Relaxed structures from a DFT study of As on Ga's site at the As core of the Lomer edge dislocation in GaAs (F-43m)

They can include metastable forms and reference structures, such as a clean host or a free molecule. Learned potentials proposed many of the starting structures, and made any amorphous part.

The defect in the dipole's cell (As281Ga279, charge -1, net moment 1 μB), relaxed in r2SCAN:
560
Lattice="19.9079 -20.1493 -2.0116 19.9108 20.1493 1.9971 0 0 16.0337" pbc="T T T"
Ga 19.968 -17.998 -0.008
As 22.059 -16.56 -0.01
As 18.095 -16.5 -0.007
Ga 24.435 -12.281 -0.013
Ga 20.445 -12.248 -0.009
Ga 16.544 -12.149 -0.005
Ga 12.63 -11.99 -0.003
As 26.51 -10.882 -0.017
As 18.53 -10.76 -0.007
As 22.455 -10.811 -0.011
As 10.615 -10.683 -0.003
As 14.636 -10.687 -0.005
Ga 8.635 -6.682 -0.003
Ga 12.596 -6.681 -0.005
Ga 16.493 -6.571 -0.007
Ga 20.36 -6.48 -0.011
Ga 24.377 -6.468 -0.016
Ga 28.512 -6.361 -0.037
Ga 32.539 -6.361 -0.038
As 10.615 -5.367 -0.005
As 6.731 -5.229 -0.004
As 14.499 -5.23 -0.006
As 18.345 -5.041 -0.008
As 22.304 -5.03 -0.008
As 26.345 -4.985 -0.007
As 34.705 -4.984 -0.009
Ga 9.4 -1.241 -0.006
Ga 11.832 -1.242 -0.006
Ga 5.567 -0.822 -0.004
Ga 15.664 -0.821 -0.009
Ga 1.565 -0.739 -0.005
Ga 19.666 -0.739 -0.011
Ga 23.689 -0.692 -0.013
Ga 37.362 -0.691 -0.019
Ga 27.726 -0.617 0.001
Ga 33.325 -0.616 -0.002
As 30.525 -4.857 0.096
As 19.585 -19.397 1.999
Ga 18.303 -15.09 1.999
Ga 22.267 -15.138 1.995
As 20.337 -13.669 1.997
As 24.352 -13.734 1.992
As 16.476 -13.526 1.999
Ga 18.528 -9.366 1.998
Ga 22.455 -9.365 1.993
Ga 26.501 -9.388 1.986
Ga 30.525 -9.39 1.988
Ga 10.615 -9.341 2.001
Ga 14.624 -9.341 1.999
As 8.608 -8.024 2.001
As 12.622 -8.023 1.999
As 16.574 -7.939 1.998
As 20.465 -7.903 1.996
As 24.459 -7.928 1.991
As 28.506 -7.874 1.969
Ga 10.615 -4.033 2
Ga 6.854 -3.869 2
Ga 14.377 -3.869 1.999
Ga 18.13 -3.629 1.996
Ga 22.062 -3.597 1.993
Ga 26.076 -3.513 1.982
Ga 34.974 -3.512 1.979
As 8.795 -2.515 1.999
As 12.436 -2.516 1.999
As 5.141 -2.213 2.001
As 16.09 -2.213 1.996
As 20.001 -2.143 1.996
As 23.956 -2.109 1.995
As 37.094 -2.108 1.989
As 27.963 -1.98 2.017
As 33.088 -1.978 2.014
Ga 8.191 1.913 1.999
Ga 13.041 1.913 1.996
Ga 4.068 2.102 2.002
Ga 17.165 2.102 1.995
Ga 21.173 2.151 1.996
Ga 25.1 2.22 1.998
Ga 35.953 2.221 1.993
Ga 28.796 2.656 1.999
Ga 32.257 2.657 1.998
As 10.616 3.113 1.997
As 6.25 3.472 1.999
As 14.982 3.471 1.996
As 19.082 3.588 1.996
As 23.046 3.648 1.997
As 26.772 3.918 1.997
As 34.28 3.919 1.994
As 30.526 4.26 1.996
Ga 8.603 7.727 1.995
Ga 12.631 7.726 1.994
Ga 16.706 7.868 1.994
Ga 20.698 7.901 1.996
Ga 24.597 7.999 1.996
Ga 28.512 8.159 1.996
As 10.617 9.25 1.994
As 14.631 9.266 1.993
As 18.687 9.337 1.996
As 22.612 9.39 1.995
As 26.505 9.462 1.995
Ga 24.649 13.579 1.994
Ga 16.766 13.681 1.993
Ga 20.781 13.669 1.994
As 18.838 15.119 1.998
As 22.796 15.108 1.996
As 30.527 -2.923 2.33
Ga 19.966 -17.999 4.004
As 22.057 -16.561 4
As 18.097 -16.497 4.01
Ga 24.436 -12.279 3.997
Ga 20.444 -12.248 4.001
Ga 16.544 -12.15 4.004
Ga 12.63 -11.991 4.005
As 26.512 -10.878 3.992
As 18.53 -10.76 4.002
As 22.455 -10.811 3.998
As 10.615 -10.683 4.005
As 14.635 -10.687 4.004
Ga 8.635 -6.682 4.006
Ga 12.596 -6.681 4.004
Ga 16.492 -6.571 4.004
Ga 20.36 -6.48 4.001
Ga 24.37 -6.47 3.999
Ga 28.454 -6.368 3.961
Ga 32.597 -6.368 3.961
As 10.615 -5.367 4.004
As 6.731 -5.229 4.005
As 14.5 -5.23 4.003
As 18.345 -5.041 4
As 22.302 -5.028 3.997
As 26.328 -4.968 3.986
As 34.721 -4.968 3.983
As 30.525 -4.842 3.998
Ga 9.4 -1.241 4.004
Ga 11.832 -1.242 4.004
Ga 5.567 -0.822 4.006
Ga 15.664 -0.822 4.002
Ga 1.566 -0.739 4.009
Ga 19.666 -0.739 4.003
Ga 23.689 -0.691 4.004
Ga 37.363 -0.691 3.999
Ga 27.707 -0.598 4.002
Ga 33.344 -0.597 4
As 7.759 0.532 4.004
As 13.472 0.532 4.001
As 3.696 0.699 4.007
As 17.535 0.699 4.001
As 21.555 0.752 4.002
As 25.556 0.854 4.02
As 35.496 0.856 4.014
As 29.276 1.305 3.995
As 31.776 1.306 3.993
Ga 10.617 4.64 4.001
Ga 6.409 4.915 4.003
Ga 14.824 4.915 4
Ga 18.875 5.011 4.001
Ga 22.839 5.059 4.003
Ga 26.68 5.292 4
Ga 34.373 5.292 3.998
Ga 30.526 5.561 3.998
As 8.584 6.22 4.001
As 12.649 6.22 3.999
As 16.789 6.415 4
As 20.805 6.48 4.001
As 24.666 6.622 4
As 28.517 6.824 4
As 32.535 6.825 3.998
Ga 14.641 10.761 3.995
Ga 18.687 10.783 4.001
Ga 22.614 10.784 4
Ga 26.517 10.807 4
As 16.683 12.221 4
As 20.676 12.246 4
As 24.568 12.21 3.999
As 12.636 12.275 3.979
Ga 23.012 16.521 3.999
Ga 19.08 16.552 4
As 21.141 18.007 3.999
As 19.562 -19.404 6.004
Ga 18.302 -15.089 6.013
Ga 22.265 -15.138 6.004
As 20.337 -13.668 6.007
As 24.352 -13.734 6
As 16.474 -13.526 6.009
Ga 18.527 -9.367 6.007
Ga 22.454 -9.367 6.004
Ga 26.504 -9.384 5.995
Ga 30.525 -9.385 5.989
Ga 10.615 -9.341 6.01
Ga 14.624 -9.342 6.008
As 8.608 -8.024 6.01
As 12.622 -8.023 6.008
As 16.574 -7.94 6.008
As 20.465 -7.904 6.005
As 24.459 -7.929 6.002
As 28.51 -7.858 5.983
Ga 10.615 -4.033 6.008
Ga 6.847 -3.868 6.009
Ga 14.385 -3.868 6.008
Ga 18.154 -3.628 6.004
Ga 22.123 -3.597 6.001
Ga 26.217 -3.52 5.997
Ga 34.834 -3.52 5.994
Ga 30.525 -3.346 5.992
As 8.792 -2.515 6.008
As 12.439 -2.517 6.008
As 5.126 -2.216 6.009
As 16.105 -2.215 6.004
As 20.039 -2.148 6.004
As 24.047 -2.116 6.001
As 37.003 -2.116 5.996
As 28.206 -2.013 5.991
As 32.844 -2.013 5.988
Ga 8.19 1.912 6.009
Ga 13.043 1.912 6.006
Ga 4.066 2.102 6.012
Ga 17.167 2.102 6.005
Ga 21.176 2.15 6.008
Ga 25.095 2.224 6.021
Ga 35.957 2.225 6.015
Ga 28.793 2.658 5.99
Ga 32.26 2.659 5.988
As 10.616 3.112 6.006
As 6.249 3.471 6.008
As 14.983 3.471 6.005
As 19.084 3.588 6.006
As 23.045 3.651 6.014
As 26.771 3.92 6.005
As 34.282 3.921 6.003
As 30.526 4.259 6.001
Ga 8.602 7.727 6.005
Ga 12.632 7.727 6.004
Ga 16.705 7.87 6.004
Ga 20.698 7.901 6.006
Ga 24.598 7.999 6.005
Ga 28.512 8.158 6.004
As 10.617 9.25 6.002
As 14.63 9.271 6.002
As 18.687 9.338 6.006
As 22.612 9.39 6.004
As 26.506 9.461 6.004
Ga 24.65 13.578 6.004
Ga 16.772 13.679 6.007
Ga 20.782 13.669 6.006
As 18.839 15.121 6.003
As 22.796 15.108 6.003
Ga 19.955 -18.004 8.009
As 22.049 -16.565 8.006
As 18.078 -16.512 8.011
Ga 24.437 -12.279 8.003
Ga 20.445 -12.246 8.01
Ga 16.542 -12.15 8.013
Ga 12.628 -11.991 8.015
As 26.513 -10.877 8
As 18.529 -10.76 8.011
As 22.456 -10.81 8.008
As 10.615 -10.682 8.015
As 14.634 -10.687 8.013
Ga 8.634 -6.681 8.014
Ga 12.597 -6.68 8.012
Ga 16.496 -6.57 8.011
Ga 20.366 -6.478 8.008
Ga 24.378 -6.467 8.005
Ga 28.473 -6.371 7.999
Ga 32.578 -6.371 7.998
As 10.615 -5.366 8.012
As 6.729 -5.229 8.013
As 14.502 -5.229 8.012
As 18.351 -5.041 8.009
As 22.314 -5.028 8.007
As 26.354 -4.974 8.004
As 34.696 -4.974 8.002
As 30.525 -4.846 8.008
Ga 9.399 -1.241 8.011
Ga 11.833 -1.241 8.012
Ga 5.557 -0.824 8.014
Ga 15.674 -0.823 8.009
Ga 1.546 -0.743 8.015
Ga 19.686 -0.743 8.009
Ga 23.724 -0.7 8.008
Ga 37.327 -0.7 8.002
Ga 27.814 -0.633 8.008
Ga 33.237 -0.632 8.005
As 7.753 0.529 8.012
As 13.477 0.529 8.009
As 3.684 0.695 8.014
As 17.547 0.696 8.008
As 21.579 0.745 8.008
As 25.614 0.82 8.011
As 35.438 0.821 8.005
As 29.281 1.332 8.007
As 31.771 1.333 8.005
Ga 10.617 4.639 8.01
Ga 6.408 4.915 8.012
Ga 14.825 4.914 8.009
Ga 18.877 5.011 8.01
Ga 22.839 5.059 8.017
Ga 26.682 5.293 8.008
Ga 34.37 5.294 8.006
Ga 30.526 5.558 8.006
As 8.584 6.22 8.009
As 12.649 6.22 8.008
As 16.789 6.415 8.008
As 20.805 6.481 8.012
As 24.667 6.622 8.01
As 28.519 6.825 8.009
As 32.533 6.825 8.007
Ga 14.638 10.765 8.005
Ga 18.688 10.782 8.011
Ga 22.615 10.783 8.01
Ga 26.518 10.807 8.009
As 16.683 12.22 8.01
As 20.676 12.244 8.01
As 24.568 12.209 8.008
As 12.632 12.291 7.994
Ga 22.988 16.521 8.008
Ga 19.02 16.552 8.007
As 21.103 18.001 8.007
As 19.562 -19.404 10.013
Ga 18.3 -15.093 10.01
Ga 22.264 -15.14 10.007
As 20.334 -13.671 10.01
As 24.35 -13.737 10.005
As 16.473 -13.528 10.016
Ga 18.529 -9.365 10.014
Ga 22.457 -9.365 10.011
Ga 26.503 -9.389 10.006
Ga 30.525 -9.394 10.003
Ga 10.615 -9.34 10.018
Ga 14.625 -9.341 10.016
As 8.607 -8.023 10.018
As 12.623 -8.022 10.017
As 16.575 -7.939 10.015
As 20.468 -7.903 10.013
As 24.464 -7.927 10.01
As 28.511 -7.869 10.003
Ga 10.615 -4.033 10.016
Ga 6.846 -3.867 10.017
Ga 14.386 -3.867 10.016
Ga 18.158 -3.627 10.013
Ga 22.129 -3.597 10.013
Ga 26.221 -3.524 10.014
Ga 34.83 -3.524 10.011
Ga 30.526 -3.373 10.028
As 8.792 -2.515 10.015
As 12.439 -2.516 10.016
As 5.123 -2.216 10.018
As 16.108 -2.216 10.013
As 20.044 -2.149 10.013
As 24.055 -2.118 10.013
As 36.995 -2.118 10.008
As 28.22 -2.026 10.02
As 32.831 -2.026 10.018
Ga 8.186 1.91 10.015
Ga 13.046 1.911 10.012
Ga 4.059 2.099 10.018
Ga 17.173 2.099 10.012
Ga 21.186 2.145 10.012
Ga 25.124 2.199 10.018
Ga 35.928 2.2 10.012
Ga 28.793 2.664 10.015
Ga 32.26 2.665 10.014
As 10.616 3.109 10.012
As 6.245 3.469 10.015
As 14.987 3.468 10.012
As 19.092 3.584 10.012
As 23.063 3.636 10.015
As 26.771 3.922 10.014
As 34.281 3.923 10.012
As 30.526 4.263 10.015
Ga 8.604 7.728 10.011
Ga 12.63 7.727 10.01
Ga 16.705 7.87 10.012
Ga 20.697 7.903 10.014
Ga 24.599 7.999 10.014
Ga 28.513 8.158 10.014
As 10.617 9.255 10.007
As 14.628 9.271 10.009
As 18.686 9.338 10.015
As 22.613 9.389 10.013
As 26.507 9.461 10.013
Ga 24.646 13.58 10.012
Ga 16.764 13.682 10.014
Ga 20.776 13.671 10.013
As 18.828 15.121 10.013
As 22.79 15.108 10.012
Ga 19.965 -17.999 12.013
As 22.056 -16.562 12.013
As 18.092 -16.502 12.013
Ga 24.434 -12.285 12.008
Ga 16.543 -12.15 12.02
Ga 20.443 -12.249 12.015
Ga 12.629 -11.99 12.023
As 26.508 -10.888 12.005
As 18.529 -10.761 12.018
As 22.454 -10.813 12.013
As 10.615 -10.683 12.022
As 14.635 -10.687 12.02
Ga 8.634 -6.681 12.022
Ga 12.597 -6.68 12.02
Ga 16.496 -6.569 12.019
Ga 20.366 -6.478 12.017
Ga 24.379 -6.468 12.016
Ga 28.472 -6.379 12.017
Ga 32.579 -6.379 12.016
As 10.615 -5.366 12.021
As 6.729 -5.229 12.021
As 14.502 -5.229 12.02
As 18.351 -5.041 12.018
As 22.314 -5.029 12.018
As 26.354 -4.975 12.02
As 34.696 -4.975 12.018
As 30.525 -4.852 12.041
Ga 9.399 -1.24 12.019
Ga 11.833 -1.241 12.02
Ga 5.557 -0.824 12.022
Ga 15.673 -0.823 12.017
Ga 1.546 -0.743 12.024
Ga 19.685 -0.743 12.017
Ga 23.723 -0.7 12.019
Ga 37.327 -0.7 12.014
Ga 27.818 -0.64 12.038
Ga 33.233 -0.64 12.036
As 7.753 0.529 12.02
As 13.477 0.53 12.017
As 3.684 0.695 12.023
As 17.547 0.696 12.016
As 21.578 0.745 12.017
As 25.616 0.816 12.024
As 35.435 0.818 12.018
As 29.281 1.328 12.023
As 31.771 1.33 12.022
Ga 10.616 4.638 12.015
Ga 6.408 4.913 12.017
Ga 14.825 4.913 12.014
Ga 18.878 5.008 12.014
Ga 22.841 5.056 12.014
Ga 26.683 5.291 12.021
Ga 34.37 5.292 12.018
Ga 30.526 5.557 12.023
As 8.584 6.218 12.014
As 12.649 6.218 12.013
As 16.792 6.411 12.013
As 20.807 6.478 12.015
As 24.668 6.62 12.017
As 28.519 6.824 12.018
As 32.533 6.824 12.017
Ga 14.639 10.76 12.015
Ga 18.685 10.784 12.018
Ga 22.613 10.784 12.017
Ga 26.517 10.808 12.017
As 16.678 12.222 12.018
As 20.673 12.246 12.017
As 24.566 12.21 12.016
As 12.631 12.28 12.014
Ga 22.984 16.521 12.017
Ga 19.014 16.552 12.019
As 21.098 18 12.017
As 19.585 -19.396 14.019
Ga 18.302 -15.09 14.02
Ga 22.266 -15.139 14.018
As 20.337 -13.669 14.02
As 24.351 -13.735 14.016
As 16.475 -13.527 14.024
Ga 18.527 -9.367 14.021
Ga 22.454 -9.367 14.017
Ga 26.5 -9.398 14.007
Ga 30.525 -9.394 14.008
Ga 10.615 -9.341 14.026
Ga 14.624 -9.341 14.024
As 8.608 -8.024 14.026
As 12.622 -8.023 14.024
As 16.574 -7.94 14.023
As 20.465 -7.905 14.02
As 24.459 -7.933 14.016
As 28.5 -7.886 14.01
Ga 10.615 -4.033 14.025
Ga 6.847 -3.867 14.025
Ga 14.385 -3.868 14.024
Ga 18.154 -3.627 14.022
Ga 22.121 -3.597 14.023
Ga 26.213 -3.523 14.033
Ga 34.838 -3.523 14.03
As 8.792 -2.515 14.024
As 12.439 -2.516 14.024
As 5.127 -2.215 14.027
As 16.104 -2.215 14.022
As 20.038 -2.148 14.022
As 24.045 -2.118 14.024
As 37.005 -2.117 14.018
As 28.212 -2.032 14.048
As 32.839 -2.032 14.046
Ga 8.19 1.912 14.023
Ga 13.043 1.912 14.02
Ga 4.066 2.101 14.025
Ga 17.167 2.101 14.018
Ga 21.176 2.149 14.018
Ga 25.102 2.216 14.016
Ga 35.95 2.217 14.01
Ga 28.793 2.654 14.038
Ga 32.259 2.656 14.037
As 10.616 3.111 14.02
As 6.249 3.471 14.022
As 14.983 3.471 14.019
As 19.085 3.587 14.019
As 23.049 3.646 14.017
As 26.772 3.917 14.024
As 34.281 3.918 14.021
As 30.526 4.256 14.027
Ga 8.602 7.723 14.018
Ga 12.631 7.722 14.017
Ga 16.708 7.864 14.016
Ga 20.699 7.9 14.019
Ga 24.598 7.998 14.021
Ga 28.512 8.159 14.022
As 10.617 9.246 14.017
As 14.633 9.261 14.014
As 18.687 9.335 14.02
As 22.612 9.389 14.02
As 26.506 9.461 14.02
Ga 24.646 13.58 14.02
Ga 16.763 13.681 14.025
Ga 20.776 13.671 14.022
As 18.828 15.121 14.023
As 22.79 15.108 14.021
Ga 30.526 -3.425 14.102
As 7.759 0.532 16.028
As 13.472 0.532 16.025
As 3.696 0.699 16.03
As 17.535 0.699 16.023
As 21.556 0.752 16.023
As 25.567 0.843 16.019
As 35.485 0.844 16.013
As 29.275 1.303 16.036
As 31.777 1.305 16.035
Ga 10.617 4.639 16.025
Ga 6.409 4.914 16.027
Ga 14.824 4.914 16.024
Ga 18.875 5.01 16.024
Ga 22.839 5.058 16.024
Ga 26.68 5.291 16.027
Ga 34.372 5.292 16.024
Ga 30.526 5.561 16.027
As 8.584 6.219 16.025
As 12.649 6.219 16.024
As 16.789 6.414 16.023
As 20.805 6.479 16.024
As 24.666 6.622 16.025
As 28.517 6.824 16.026
As 32.535 6.825 16.024
Ga 14.642 10.752 16.016
Ga 18.688 10.781 16.024
Ga 22.614 10.783 16.024
Ga 26.517 10.807 16.024
As 16.683 12.216 16.024
As 20.676 12.244 16.024
As 24.568 12.209 16.023
As 12.642 12.264 16.02
Ga 22.989 16.521 16.025
Ga 19.022 16.553 16.029
As 21.104 18.002 16.026
